Calculated properties

[PBE0-D3(BJ)] gas-phase reaction AlH2(OEt) → AlH + EtOH (remark: not checked against measurements): activation enthalpy at 298 K (one step) = 280.7 kJ/mol, activation entropy at 298 K and 1 bar (one step) = 3 J/(mol K)
[B2GP-PLYP-D3(BJ)//ωB97X-D3(BJ)] the gas-phase dissociative electron attachment e⁻ + ZnFI → ZnF + I⁻ (remark: not checked against measurements): thermochemical threshold energy at 0 K = 0.29 eV